With DFT-r2SCAN, we obtain for Hf3Ni4Bi2Sb2 (#121) an average Hf Bader charge of 1.59 e, an average Ni Bader charge of -0.78 e, an average Bi Bader charge of -0.44 e and an average Sb Bader charge of -0.39 e.